DFT results

With r2SCAN+D3(BJ), we obtain for the (11-20) surface of Al3PAs2 [P3m1] (9.9 Å film) an ionization potential of 5.72 eV.
With PBEsol, we obtain for the (010) surface of ScCu3In2O6 [C2/m] (9.8 Å film) an ionization potential of 4.46 eV.